First-principles data

Formula & Method & Remark & 0 K thermochemical limit for the reaction [eV] \\
\hline
the gas-phase dissociative electron attachment e⁻ + SnCl3(OMe) → SnCl3⁻ + OCH3 & ωB97M-V//ωB97X-D3(BJ) & not checked against measurements & -1.08 \\
gas-phase electron-impact dissociative ionization MoI$_5$ + e⁻ → I⁺ + MoI$_4$ + 2e⁻ & r2SCAN-D4//ωB97X-D3(BJ) & not checked against measurements; includes a large, rough spin-orbit shift & 11.09 \\